DFT results

Formula; Space group; Case; Method; Remark; Result
AlSc4YN6; Pm; Pb atom occupying a Sc lattice site (Pb_{Sc}) (site 4 of 4), 1/16 substitution; HSE06; doubtful: it includes the strain energy of another functional's geometry; ΔE_sub 7.8 eV
Ag2Cu2TeO6; C2/m; (010) surface, 13.2 Å film; PBEsol; not the ground state; net magnetization 0.1 Bohr magnetons per atom
Al2Zn4Ca; I4/mmm; -; optB88-vdW; doubtful: it includes the strain energy of another functional's geometry; ΔH_f -0.2 eV/atom
Pb7S2Se3Te2; P-1; Bi atom occupying a Se lattice site (Bi_{Se}) (site 1 of 2), 1/6 substitution; r2SCAN; -; "unit-cell parameter a 4.428 Å; b-axis lattice constant 7.665 Å; c-axis length 13.28 Å; average of the 6 shortest interatomic distances from the doping site 3.190 Å; atomic volume change ΔΩ/Ω_0 1.773 %"